Calculated properties

At the DFT (r2SCAN) level, CuGa5S8 in No. 111 (at 300 K) shows a phonon frequency at 50% of cumulative κ_lat (grain size 100 nm) of 62 cm^-1 and a phonon frequency at 90% of cumulative κ_lat (grain size 100 nm) of 119 cm^-1.

At the DFT (r2SCAN) level, Ca3Ga2P4 in C2/c (at 600 K) shows a phonon frequency at 50% of cumulative κ_lat (grain size 100 nm) of 53 cm^-1 and a phonon frequency at 90% of cumulative κ_lat (grain size 100 nm) of 197 cm^-1.

According to DFT (r2SCAN), CaCu3Ti4O12 in Im-3 (at 600 K) has a phonon frequency at 50% of cumulative κ_lat (grain size 100 nm) of 122 cm^-1 and a phonon frequency at 90% of cumulative κ_lat (grain size 100 nm) of 327 cm^-1.

According to DFT (r2SCAN), ErZnAsO in P4/nmm (at 600 K) has a phonon frequency at 50% of cumulative κ_lat (grain size 100 nm) of 75 cm^-1 and a phonon frequency at 90% of cumulative κ_lat (grain size 100 nm) of 425 cm^-1.

At the DFT (r2SCAN) level, KAuO in No. 139 (at 300 K) shows a phonon frequency at 50% of cumulative κ_lat (grain size 100 nm) of 34 cm^-1 and a phonon frequency at 90% of cumulative κ_lat (grain size 100 nm) of 107 cm^-1.

At the r2SCAN+U level, MgV2O2F6 in No. 1 (at 600 K) shows a phonon frequency at 50% of cumulative κ_lat (grain size 100 nm) of 64 cm^-1 and a phonon frequency at 90% of cumulative κ_lat (grain size 100 nm) of 356 cm^-1.

At the r2SCAN+U level, MnCr2TeO8 in No. 65 (at 600 K) shows a phonon frequency at 50% of cumulative κ_lat (grain size 100 nm) of 140 cm^-1 and a phonon frequency at 90% of cumulative κ_lat (grain size 100 nm) of 340 cm^-1.

At the DFT (r2SCAN) level, LuBiO3 in No. 62 (at 600 K) shows a phonon frequency at 50% of cumulative κ_lat (grain size 100 nm) of 66 cm^-1 and a phonon frequency at 90% of cumulative κ_lat (grain size 100 nm) of 186 cm^-1.

At the DFT (r2SCAN) level, Ca3NF3 in Pm-3m (at 300 K) shows a phonon frequency at 50% of cumulative κ_lat (grain size 100 nm) of 150 cm^-1 and a phonon frequency at 90% of cumulative κ_lat (grain size 100 nm) of 252 cm^-1.

At the DFT (r2SCAN) level, LaNiSb in No. 216 (at 300 K) shows a phonon frequency at 50% of cumulative κ_lat (grain size 100 nm) of 74 cm^-1 and a phonon frequency at 90% of cumulative κ_lat (grain size 100 nm) of 148 cm^-1.

At the r2SCAN+rVV10 level, Sn2WO5 in No. 14 (at 300 K) shows a phonon frequency at 50% of cumulative κ_lat (grain size 100 nm) of 34 cm^-1 and a phonon frequency at 90% of cumulative κ_lat (grain size 100 nm) of 267 cm^-1.

According to DFT (r2SCAN), AgCrTeF2 in No. 123 (at 300 K) has a phonon frequency at 50% of cumulative κ_lat (grain size 100 nm) of 113 cm^-1 and a phonon frequency at 90% of cumulative κ_lat (grain size 100 nm) of 259 cm^-1.

According to DFT (r2SCAN), K2SrNb6Cl18 in No. 148 (at 300 K) has a phonon frequency at 50% of cumulative κ_lat (grain size 100 nm) of 28 cm^-1 and a phonon frequency at 90% of cumulative κ_lat (grain size 100 nm) of 48 cm^-1.

At the r2SCAN+U level, MnTiGeO6 in No. 102 (at 300 K) shows a phonon frequency at 50% of cumulative κ_lat (grain size 100 nm) of 147 cm^-1 and a phonon frequency at 90% of cumulative κ_lat (grain size 100 nm) of 323 cm^-1.

According to DFT (r2SCAN), CaPtTeO6 in P312 (at 300 K) has a phonon frequency at 50% of cumulative κ_lat (grain size 100 nm) of 104 cm^-1 and a phonon frequency at 90% of cumulative κ_lat (grain size 100 nm) of 203 cm^-1.

At the DFT (r2SCAN) level, tetragonal Nd2MoO6 in No. 142 (at 600 K) shows a phonon frequency at 50% of cumulative κ_lat (grain size 100 nm) of 104 cm^-1 and a phonon frequency at 90% of cumulative κ_lat (grain size 100 nm) of 517 cm^-1.

At the r2SCAN+U level, BaMn(CO3)F2 in No. 176 (at 300 K) shows a phonon frequency at 50% of cumulative κ_lat (grain size 100 nm) of 62 cm^-1 and a phonon frequency at 90% of cumulative κ_lat (grain size 100 nm) of 273 cm^-1.

According to r2SCAN+rVV10, Ba3SeS2 in No. 71 (at 300 K) has a phonon frequency at 50% of cumulative κ_lat (grain size 100 nm) of 58 cm^-1 and a phonon frequency at 90% of cumulative κ_lat (grain size 100 nm) of 102 cm^-1.

At the DFT (r2SCAN) level, CsLi2BS3 in No. 62 (at 300 K) shows a phonon frequency at 50% of cumulative κ_lat (grain size 100 nm) of 57 cm^-1 and a phonon frequency at 90% of cumulative κ_lat (grain size 100 nm) of 270 cm^-1.

At the r2SCAN+rVV10 level, Ag2MgP2S6 in No. 15 (at 300 K) shows a phonon frequency at 50% of cumulative κ_lat (grain size 100 nm) of 45 cm^-1 and a phonon frequency at 90% of cumulative κ_lat (grain size 100 nm) of 147 cm^-1.

According to DFT (r2SCAN), ZnMnSeS in No. 160 (at 300 K) has a phonon frequency at 50% of cumulative κ_lat (grain size 100 nm) of 62 cm^-1 and a phonon frequency at 90% of cumulative κ_lat (grain size 100 nm) of 132 cm^-1.

According to DFT (r2SCAN), CuAl5Se8 in No. 216 (at 600 K) has a phonon frequency at 50% of cumulative κ_lat (grain size 100 nm) of 56 cm^-1 and a phonon frequency at 90% of cumulative κ_lat (grain size 100 nm) of 146 cm^-1.

At the r2SCAN+rVV10 level, AlPSe in No. 12 (at 600 K) shows a phonon frequency at 50% of cumulative κ_lat (grain size 100 nm) of 74 cm^-1 and a phonon frequency at 90% of cumulative κ_lat (grain size 100 nm) of 162 cm^-1.

At the r2SCAN+rVV10 level, Cs2SrCd2Te4 in No. 12 (at 300 K) shows a phonon frequency at 50% of cumulative κ_lat (grain size 100 nm) of 32 cm^-1 and a phonon frequency at 90% of cumulative κ_lat (grain size 100 nm) of 61 cm^-1.

According to DFT (r2SCAN), CaAsP in No. 6 (at 600 K) has a phonon frequency at 50% of cumulative κ_lat (grain size 100 nm) of 75 cm^-1 and a phonon frequency at 90% of cumulative κ_lat (grain size 100 nm) of 166 cm^-1.

According to r2SCAN+U, Mn3Nb6O11 in P-3m1 (at 300 K) has a phonon frequency at 50% of cumulative κ_lat (grain size 100 nm) of 87 cm^-1 and a phonon frequency at 90% of cumulative κ_lat (grain size 100 nm) of 244 cm^-1.

According to DFT (r2SCAN), yttrium orthoborate in No. 167 (at 300 K) has a phonon frequency at 50% of cumulative κ_lat (grain size 100 nm) of 99 cm^-1 and a phonon frequency at 90% of cumulative κ_lat (grain size 100 nm) of 212 cm^-1.

According to DFT (r2SCAN), M'-type erbium orthotantalate (at 300 K) has a phonon frequency at 50% of cumulative κ_lat (grain size 100 nm) of 86 cm^-1 and a phonon frequency at 90% of cumulative κ_lat (grain size 100 nm) of 368 cm^-1.

At the DFT (r2SCAN) level, half-Heusler HfPdSn (at 600 K) shows a phonon frequency at 50% of cumulative κ_lat (grain size 100 nm) of 83 cm^-1 and a phonon frequency at 90% of cumulative κ_lat (grain size 100 nm) of 142 cm^-1.

At the DFT (r2SCAN) level, CdGeO3 ilmenite in R-3 (at 600 K) shows a phonon frequency at 50% of cumulative κ_lat (grain size 100 nm) of 78 cm^-1 and a phonon frequency at 90% of cumulative κ_lat (grain size 100 nm) of 266 cm^-1.

At the DFT (r2SCAN) level, scheelite-type yttrium vanadate (at 300 K) shows a phonon frequency at 50% of cumulative κ_lat (grain size 100 nm) of 105 cm^-1 and a phonon frequency at 90% of cumulative κ_lat (grain size 100 nm) of 278 cm^-1.

At the DFT (r2SCAN) level, barium platinate in No. 186 (at 600 K) shows a phonon frequency at 50% of cumulative κ_lat (grain size 100 nm) of 168 cm^-1 and a phonon frequency at 90% of cumulative κ_lat (grain size 100 nm) of 317 cm^-1.